Computed values

| formula | symmetry | case | functional | remark | E_vac − E_CBM [eV] |
|---|---|---|---|---|---|
| CsBi2F7 | - | film with its surfaces parallel to the (100) planes, ca. 7 Å thick, in the ordered crystal's own setting, outermost F sites occupied by Br | r2SCAN meta-GGA | - | 3.60 |
| baryte (barium sulfate) | - | (0 0 1) face, 3.6 Å thick | vdW-DF3-opt2 | - | 2.47 |
| SrMg2I6 | - | Cl substitutional on I (next to 2 Mg and 1 Sr) in a sheet, 1/18 substitution | SCAN | - | 2.71 |
| Li2PbGeSe4(1 0 0) surface | I-42m | 10.3 Å thick | DFT (PBEsol) | - | 4.27 |
| CuC3NH4I | - | neutral N-on-C antisite (next to 1 H) in a sheet, cell size N_atoms = 40 | HSE06 hybrid DFT | doubtful | 3.06 |
| LiScSi2O6 pyroxene(0 0 1) surface | C2/c | 10.1 Å thick | MS-PBEl | - | 2.45 |
| LiBr (lithium bromide) | - | film with its surfaces parallel to the (11-20) planes, around 8 Å in thickness | DFT (PBEsol) | - | 2.17 |
| WMoTe4 | Cmm2 | two-dimensional structure, N = 2 layers | r2SCAN+rVV10 | - | 3.83 |
| Rb2PdN2O4Cl2 | Cmce | (100) surface, 7.6 Å film | DFT-LDA | - | 3.28 |
| Sr2TiO3F2 | P4/nmm | (100) surface, 9.4 Å film | HSE06 hybrid DFT | - | 2.01 |
| SnGeO4(1 1 0) surface | I41md | 9.2 Å thick | HSE06 hybrid DFT | - | 5.69 |
| Zr2N2O(1 0 1) surface | I4/mmm | 7.5 Å thick | GAM | - | 2.62 |